Calculated properties

At the r²SCAN level, Pd2MnNiO4 in P2/m shows a density of states within about 0.2 eV of the Fermi level of 0.264 states/eV per atom, a spin polarisation near the Fermi level of 23.77 % and a largest spin moment on one atom of 3.012 μB.

At the PBEsol level, Ba2Fe2OS2F2 in I4/mmm (-3.6% uniaxial strain along [001]) (remark: doubtful: the average over energy may be far from the value at the Fermi level itself, and can even change the other way) shows a density of states within about 0.2 eV of the Fermi level of 0.458 states/eV per atom and a spin polarisation near the Fermi level of -38.47 %.

According to TPSS, MoWP2As2 in Cm has a density of states within about 0.2 eV of the Fermi level of 0.181 states/eV per atom.

According to RPBE, YGa5 in P6/mmm has a density of states within about 0.2 eV of the Fermi level of 0.519 states/eV per atom.

According to PBE, antiperovskite AlLa3C has a density of states within about 0.2 eV of the Fermi level of 0.789 states/eV per atom, a shear modulus (Hill average) of 35.80 GPa, a Young's modulus (Hill average) of 88.68 GPa, an elastic constant C11 of 105.1 GPa, an elastic constant C12 of 32.29 GPa and an elastic constant C44 of 35.39 GPa.

According to revPBE, FeAlNi2 in P4/mmm (uniaxially strained by +1.5% along [001]) has a density of states within about 0.2 eV of the Fermi level of 0.757 states/eV per atom, a mean Fermi velocity of 3.252 10⁵ m/s, a spin polarisation near the Fermi level of -51.69 % and a largest spin moment on one atom of 2.797 μB.

According to r²SCAN, CsCl-type MgLi (1.5 GPa) has a density of states within about 0.2 eV of the Fermi level of 0.381 states/eV per atom and a mean Fermi velocity of 9.954 10⁵ m/s.

At the r2SCAN+SOC level, MoW2N3 in I4/mmm shows a density of states within about 0.2 eV of the Fermi level of 0.296 states/eV per atom.

At the r²SCAN level, ordered Si0.5Sn0.5 in Pm-3m (2 GPa) shows a density of states within about 0.2 eV of the Fermi level of 0.489 states/eV per atom, a mean Fermi velocity of 15.62 10⁵ m/s and an enthalpy relative to the I-4m2 structure of 195.8 meV/atom.

At the r²SCAN level, WV2CN2 in Pm (same cell size and shape as Ta2WCN2) shows a density of states within about 0.2 eV of the Fermi level of 0.333 states/eV per atom.

At the r²SCAN level, CuAu-type BiNa shows a density of states within about 0.2 eV of the Fermi level of 0.356 states/eV per atom and a mean Fermi velocity of 10.94 10⁵ m/s.

At the RPBE level, γ-molybdenum monocarbide in P-6m2 (9 GPa) shows a density of states within about 0.2 eV of the Fermi level of 0.214 states/eV per atom and a mean Fermi velocity of 5.601 10⁵ m/s.